When MoIr3 (P63/mmc) (r2SCAN structure) is calculated with DFT-PBEsol, the Fermi velocity averaged over the Fermi surface is 5.56 ×10⁵ m/s.